| Formula | Symmetry | Functional | Calculated lowest direct band-to-band transition energy minus band gap in DD-RSH-CAM [eV] |
|---|---|---|---|
| Y3GaO6 | Cmc21 | DD-RSH-CAM with spin-orbit coupling | 0.11 |
| zinc-blende BeS | F$\bar{4}$3m | DD-RSH-CAM | 2.77 |
| HfY$_{2}$O$_{5}$ | Cmcm | DD-RSH-CAM with spin-orbit coupling | 0.12 |
| tetragonal perovskite TaNaO$_{3}$ | - | DD-RSH-CAM with spin-orbit coupling | 0.56 |
| ZnAs$_{2}$ | P2$_{1}$/c | DD-RSH-CAM with spin-orbit coupling | 0.00 |
| Ra2Y2O5 | Pbam | DD-RSH-CAM with spin-orbit coupling | 0.29 |
| ordered In$_{0.75}$Al$_{0.25}$Sb | P$\bar{4}$3m | DD-RSH-CAM with spin-orbit coupling | 0.00 |
| AlZn$_{2}$O$_{2}$N | Cmc2$_{1}$ | DD-RSH-CAM with spin-orbit coupling | 0.00 |